First-principles data

r2SCAN-D4//ωB97X-D3(BJ) run on gas-phase dissociative electron attachment e⁻ + SH(OiPr) → S(OiPr)⁻ + H (remark: not checked against measurements) finished: thermodynamic energy threshold E_thr at 0 K = 1.58 eV
B2GP-PLYP-D3(BJ)//ωB97X-D3(BJ) run on the gas-phase dissociative electron attachment e⁻ + TeCl(NEtMe) → Te(NEtMe)⁻ + Cl (remark: not checked against measurements) finished: thermodynamic energy threshold E_thr at 0 K = 1.10 eV
PBE0-D3(BJ)//ωB97X-D3(BJ) run on gas-phase dissociative ionization e⁻ + Ru(chd)(CO)3 → Ru(chd)(CO)2 + CO⁺ + 2 e⁻, chd: 1,3-cyclohexadiene (remark: not checked against measurements) finished: thermodynamic energy threshold E_thr at 0 K = 15.79 eV
PBE0-D3(BJ)//ωB97X-D3(BJ) run on gas-phase dissociative ionization e⁻ + ZrCl(NMe2) → Zr(NMe2) + Cl⁺ + 2 e⁻ (remark: not checked against measurements; a ground state's spin is unsure) finished: thermodynamic energy threshold E_thr at 0 K = 18.38 eV
r2SCAN-D4//ωB97X-D3(BJ) run on the gas-phase dissociative electron attachment e⁻ + Zn(OEt)2 → Zn(OEt)⁻ + OEt (remark: not checked against measurements; a structure keeps a stray imaginary mode) finished: thermodynamic energy threshold E_thr at 0 K = 1.74 eV
B2GP-PLYP-D3(BJ)//ωB97X-D3(BJ) run on the gas-phase dissociative ionization e⁻ + Hf(NMe2)2(OEt) → Hf(NMe2)(OEt) + NMe2⁺ + 2 e⁻ (remark: not checked against measurements; a ground state's spin is unsure; the ion is taken intact, though it has a lower isomer) finished: thermodynamic energy threshold E_thr at 0 K = 12.56 eV
r2SCAN-D4//ωB97X-D3(BJ) run on gas-phase electron-impact dissociative ionization TaHCl + e⁻ → Cl⁺ + TaH + 2e⁻ (remark: not checked against measurements; includes a large, rough spin-orbit shift; a ground state's spin is unsure) finished: thermodynamic energy threshold E_thr at 0 K = 18.01 eV
CCSD(T)//ωB97X-D3(BJ) run on gas-phase dissociative electron attachment e⁻ + GeMe2Cl → GeMe2⁻ + Cl (remark: not checked against measurements) finished: thermodynamic energy threshold E_thr at 0 K = 2.55 eV
CCSD(T)//ωB97X-D3(BJ) run on the gas-phase ion-pair formation e⁻ + SeH → Se⁺ + H⁻ + e⁻ (remark: not checked against measurements) finished: thermodynamic energy threshold E_thr at 0 K = 12.03 eV
B2GP-PLYP-D3(BJ)//ωB97X-D3(BJ) run on formation of the AlBr⁺/H⁻ ion pair in electron collisions with free AlHBr molecules (remark: not checked against measurements) finished: thermodynamic energy threshold E_thr at 0 K = 9.92 eV
r2SCAN-D4//ωB97X-D3(BJ) run on gas-phase ion-pair formation e⁻ + Nb(NtBu)H2 → NbH2⁻ + NtBu⁺ (rearranged) + e⁻ (remark: not checked against measurements; the double hybrid and the other functionals disagree) finished: thermodynamic energy threshold E_thr at 0 K = 10.34 eV
PBE0-D3(BJ)//ωB97X-D3(BJ) run on gas-phase dissociative ionization e⁻ + IrCp(PMe3) → IrCp + PMe3⁺ + 2 e⁻ (remark: not checked against measurements) finished: thermodynamic energy threshold E_thr at 0 K = 10.58 eV